compound; case; theory; remark; C_Q(⁶⁷Zn) [MHz]
amorphous InGaZnO4; "Zn atom (bonded to 4 O; 3.77 Å from the defect) at an O vacancy holding one H (charge -1; as H on metal; the missing O was bonded to 1 In, 1 Ga and 1 Zn; nearest metals Ga at 1.8 Å, Zn at 2.1 Å, In at 2.6 Å, Zn at 2.7 Å and Zn at 3.3 Å)"; HSE06 on r2SCAN geometries; "such values missed their lab check; a learned potential made the glass; it may ionize in a larger cell; metals trap two of the electrons, and in HSE06 such forms are almost never as stable as charge +1; includes a lasting rearrangement of the glass; the sign means little, as η is near 1"; -16.5